According to transition-state theory on rev-vdW-DF2//r2SCAN+rVV10 (no better than guessing on published processes), the initial uptake of RuO4 after the inhibitor ethanethiol (100 Pa; a full layer wherever it stays) on bare TiN(100) surface relative to an amorphous Si3N4 surface with NH2 and NH densities of 4.3 and 4.3 nm⁻² (precursor gas at 10 Pa) (remark: this method missed its lab check on sticking probabilities; first steps on ideal surfaces, not a film's selectivity; one patch of a glass that a learned potential made; the limits are for a further step that takes 1 s or no time; the slab has a lower form; this approach missed its lab check on selectivity; uptake on TiN(100) is rough) has a lower limit of log10 of the uptake rate on TiN(100) over that on Si3N4 at 350 °C of 7.8 and an upper bound of the log10 uptake-rate ratio of TiN(100) to Si3N4 at 350 °C of 10.1.